TbHg(111) (Pm-3m)/C(111) (Fd-3m) interface / r2SCAN+rVV10 / minimum distance across the interface d_min: 2.26 Å
Zr3GeO8(103) (I-42m)/Co(10-11) (P6_3/mmc) interface / r2SCAN+rVV10 (remark: this method missed its lab check) / static εzz of the film (z along the normal): 22.5
P4132 Ta3Al2C(100) on Fm-3m PbTe(100) / r2SCAN+rVV10 (remark: this method failed a lab check: work of separation) / interface separation energy: 1.69 J m⁻²
LaMg(110) (Pm-3m)/HgCdTe2(100) (P-4m2) [zincblende (110)] interface / r2SCAN+rVV10 (remark: this method failed a lab check: work of separation) / interface separation energy: 1.79 J m⁻²
R-3m CaGa2As2(11-20) on Pnnm In4Te3(010) / r2SCAN+rVV10 with HSE06 band edges / VBM of CaGa2As2 relative to In4Te3: 0.81 eV / CBM of CaGa2As2 relative to In4Te3: 0.75 eV
Ge/In0.125Al0.875P0.625Sb0.375 (substrate: Ge(110)) / HSE06 + SOC / VBM of Ge relative to In0.125Al0.875P0.625Sb0.375: 0.639 eV / calculated band gap of Ge: 0.716 eV / calculated band gap of In0.125Al0.875P0.625Sb0.375: 1.183 eV
P substituting for Ge at the TiGe2(010)/Ge(001) interface, 1.24×10¹⁴ atoms/cm² / r²SCAN (remark: the contact is strongly strained; an idealized interface; this method failed its lab check) / ΔE vs. main interface site (Ge site, Ge interior): 1.45 eV / energy change on moving the dopant from the main interface site to the Ge lattice site in the seventh atomic layer on the Ge side: 1.22 eV / energy for Ge-site substitution in the third atomic layer of Ge with respect to the main interfacial site: 0.62 eV / energy with respect to the main interfacial site when replacing Ge in the first atomic layer of germanium: 0.37 eV / impurity energy on the Ge sublattice in the first atomic plane of TiGe2, referenced to the principal interfacial site: 0.00 eV / relative energy (Ge site in the 2nd atomic layer of TiGe2 vs. main interface site): 0.10 eV
GaSb(110) (F-43m) on an AlNbO4(110) (C2/m) substrate / r2SCAN+rVV10 with HSE06 band edges / VBM of GaSb relative to AlNbO4: 4.04 eV / CBM of GaSb relative to AlNbO4: -0.46 eV
MoO2(100) (P4_2/mnm)/AlInN2(010) (Pmc2_1) [wurtzite (10-10)] interface / r2SCAN+rVV10 / minimum distance across the interface d_min: 2.07 Å / interface dipole: 1.86 eV
ZrO2(111) (Fm-3m) (distorted by relaxation)/TaC(100) (Fm-3m) interface / r2SCAN+rVV10 (remark: an idealized interface; this method failed its lab check) / inverse interfacial capacitance density in the optical limit: 0.0 m²/F / clamped-ion EOT penalty: 0.0 Å
Cmme Pb2OClF(010) on Pnma Sb2S3(100) / r2SCAN+rVV10 / interface separation energy: 0.22 J m⁻² / minimum distance across the interface d_min: 3.16 Å / interface dipole: 0.09 eV
La2Si2O7(011) (P2_1/c)/ZnSe(110) (F-43m) interface / r2SCAN+rVV10 / interface separation energy: 0.59 J m⁻² / minimum distance across the interface d_min: 1.99 Å / interface dipole: -1.21 eV